Calculated properties

pristine (0001) facet of α-phase Al2O3, surface Al atom (bonded to 3 O, and to Cl of the adsorbate; 0.4 Å above the adsorbate-free surface's top heavy atom; one of 3 alike) beside intact adsorbed TiCl4, areal coverage of 0.73 per square nanometer; PBEsol ΔSCF on r2SCAN+rVV10 geometries (remark: its lab check passed, but had no case like this; partly dissociated, with a bond stretched by over 18%); core-level Al 2p3/2 binding-energy shift (relative to the substrate's own line) 0.41 eV